Simulation summary

We ran r2SCAN+rVV10 on a shorted capacitor of polar (Pca21) HfO2 (001) between Co-ended CoSi2(001) electrodes (8 cation planes thick, fluorite-type CoSi2 strained to fit the film, abrupt single-domain model, polarization counted from cubic fluorite, polarized from bottom to top, with one O moved from the film's outermost layer into the electrode at the top interface, one per 52 Å², neutral cell, planes counted from the interface that the polarization points away from) (remark: not checked against measurements; the electrode is strained by up to 5.6%) and found that its defect-induced band shift relative to the Fermi level in cation plane 1 is -0.05 eV, its defect-induced band shift relative to the Fermi level in cation plane 2 is -0.08 eV, its defect-induced band shift relative to the Fermi level in cation plane 3 is -0.12 eV, its defect-induced band shift relative to the Fermi level in cation plane 4 is -0.14 eV, its defect-induced band shift relative to the Fermi level in cation plane 5 is -0.16 eV and its defect-induced band shift relative to the Fermi level in cation plane 6 is -0.16 eV.
We ran r2SCAN+rVV10 on a shorted Hf$_{0.5}$Zr$_{0.5}$O$_2$-based FeCAP (Pca21 phase, (111) orientation) with Pt(111) electrodes (6 cation planes thick, ordered alloy, fcc Pt strained to fit the film, abrupt single-domain model, polarization counted from cubic fluorite, polarized from bottom to top, with one O vacancy just under cation plane 3 from the bottom (by its place in the cubic fluorite), on a site that is threefold in the bulk, one per 45 Å², neutral cell, planes counted from the interface that the polarization points away from) (remark: not checked against measurements; an electrode reconstructed; the defect may be spread over several sites) and found that its defect-induced band shift relative to the Fermi level in cation plane 1 is -0.27 eV, its defect-induced band shift relative to the Fermi level in cation plane 2 is -0.29 eV, its defect-induced band shift relative to the Fermi level in cation plane 3 is -0.36 eV, its defect-induced band shift relative to the Fermi level in cation plane 4 is -0.30 eV, its defect-induced band shift relative to the Fermi level in cation plane 5 is -0.09 eV and its defect-induced band shift relative to the Fermi level in cation plane 6 is -0.04 eV.
We ran r2SCAN+rVV10 on a zero-bias junction of w-Al$_{0.67}$Sc$_{0.33}$N(0001) with Ru-terminated RuAl(001) on both sides (8 cation planes thick, ordered alloy with zigzag chains of the rarer cation, CsCl-type RuAl strained to fit the film, abrupt single-domain model, polarized from bottom to top, with one N moved from the film's outermost layer into the electrode at the top interface, one per 83 Å², neutral cell, planes counted from the interface that the polarization points away from) (remark: not checked against measurements; the electrode is strained by up to 5.5%) and found that its defect-induced band shift relative to the Fermi level in cation plane 1 is -0.04 eV, its defect-induced band shift relative to the Fermi level in cation plane 2 is -0.10 eV, its defect-induced band shift relative to the Fermi level in cation plane 3 is -0.16 eV, its defect-induced band shift relative to the Fermi level in cation plane 4 is -0.21 eV, its defect-induced band shift relative to the Fermi level in cation plane 5 is -0.25 eV and its defect-induced band shift relative to the Fermi level in cation plane 6 is -0.28 eV.